Sr2HfGeO6 in Fm-3m
functional: r²SCAN
softest optical mode frequency at q = 0 (negative if unstable): -79.41 cm⁻¹
one-third of the trace of the high-frequency dielectric tensor: 4.004
zero-frequency electronic refractive index (directional average): 2.001
double refraction (ne − no): 0.000

PbSi5N8 in #166
functional: PBE
softest optical mode frequency at q = 0 (negative if unstable): 120.7 cm⁻¹

SrGeO3 in R32, at 5 GPa
functional: MACE-MPA-0 (machine-learned potential)
softest optical mode frequency at q = 0 (negative if unstable): -59.58 cm⁻¹

Ni3IrSi4 in #9
functional: GFN1-xTB (tight binding)
softest optical mode frequency at q = 0 (negative if unstable): 64.29 cm⁻¹

SiGe7 in #25
functional: r²SCAN
softest optical mode frequency at q = 0 (negative if unstable): 80.51 cm⁻¹

Ta2AsP in #187, +3% uniaxial deformation along [11-20], cell otherwise fixed
functional: PBEsol
softest optical mode frequency at q = 0 (negative if unstable): 147.6 cm⁻¹

Ag2K2SeTe in #99, under uniaxial strain of +0.8% in the [001] direction
functional: PBEsol
softest optical mode frequency at q = 0 (negative if unstable): 20.07 cm⁻¹

Ba2CaTi3O9 in P4/mmm
functional: PBEsol
softest optical mode frequency at q = 0 (negative if unstable): -157.0 cm⁻¹